Crystal  Space group  Theory  Energy above the hull (EAH) [meV/atom]  Atomization energy per atom [eV atom⁻¹]  Crystallographic density D_x [g cm⁻³]
Ge₂SiO₆  #72  r²SCAN  76  5.42  3.30